First-principles data

With r²SCAN+rVV10, we obtain for Er3Si5 (space group P-62m) a density of 7.11 g/cm³, an energy above competing phases of 8 meV/atom and a states at Fermi level of 0.30 per eV per atom.
Measurements on InS (orthorhombic, Pnnm) find a density of 5.2 g/cm³ (298 K). With r²SCAN, we obtain for InS (space group Fm-3m) a density of 5.45 g/cm³, an energy above competing phases of 167 meV/atom, a cohesive energy of 3.20 eV/atom and a states at Fermi level of 0.51 per eV per atom.
With r²SCAN, we obtain for rhombohedral CuGeSi3As3 (space group R3m) a density of 4.44 g/cm³, an energy above competing phases of 92 meV/atom, a cohesive energy of 3.81 eV/atom and a states at Fermi level of 0.02 per eV per atom.
Calculations on triclinic ZrZn3Sb8O17 (space group P1) with r²SCAN+rVV10 yield a density of 5.84 g/cm³, an energy above competing phases of 51 meV/atom and a cohesive energy of 4.51 eV/atom.
Calculations on tetragonal Mg2Y (space group I4/mmm) with r²SCAN yield a density of 2.93 g/cm³, an energy above competing phases of 47 meV/atom, a cohesive energy of 2.58 eV/atom and a states at Fermi level of 0.72 per eV per atom.
With r²SCAN+rVV10, we obtain for orthorhombic ScBiTe3 (space group Pnma) a density of 6.42 g/cm³, an energy above competing phases of 34 meV/atom and a cohesive energy of 3.68 eV/atom.
With r²SCAN+rVV10, we obtain for chalcopyrite GaInP2 a density of 4.53 g/cm³, an energy above competing phases of 10 meV/atom and a cohesive energy of 3.62 eV/atom.
With r²SCAN+rVV10, we obtain for monoclinic VPS3 (space group C2/m) a density of 3.07 g/cm³, an energy above competing phases of -41 meV/atom and a cohesive energy of 4.32 eV/atom.
With GGA-PBEsol, we obtain for half-Heusler CuMgSb a density of 5.95 g/cm³ and a states at Fermi level of 0.14 per eV per atom.
Calculations on hexagonal Sc2Zn4AgNaO8 (space group P6_3/mmc) with r²SCAN yield a density of 5.17 g/cm³, an energy above competing phases of 3 meV/atom and a cohesive energy of 4.76 eV/atom.
Calculations on SnPo (space group R3m) with r²SCAN+rVV10 yield a density of 7.93 g/cm³, an energy above competing phases of -40 meV/atom and a cohesive energy of 3.10 eV/atom.
With r²SCAN+rVV10, we obtain for TiSnS4 (space group P-3m1) a density of 3.83 g/cm³, an energy above competing phases of 29 meV/atom and a cohesive energy of 4.44 eV/atom.
With r²SCAN, we obtain for tetragonal Ni6LaCaCsP6 (space group P4/nmm) a density of 5.51 g/cm³, an energy above competing phases of 28 meV/atom, a cohesive energy of 4.51 eV/atom and a states at Fermi level of 0.51 per eV per atom.
With r²SCAN+U, we obtain for rhombohedral HfNiO3 (space group R3c) a density of 8.43 g/cm³ and an energy above competing phases of 60 meV/atom.
Calculations on orthorhombic GaZn2SbSe2 (space group Imm2) with r²SCAN yield a density of 5.34 g/cm³, an energy above competing phases of 69 meV/atom and a cohesive energy of 2.81 eV/atom.
Calculations on Mn2Al2HfON4 (space group R-3m) with r²SCAN yield a density of 6.15 g/cm³, an energy above competing phases of 244 meV/atom and a cohesive energy of 5.60 eV/atom.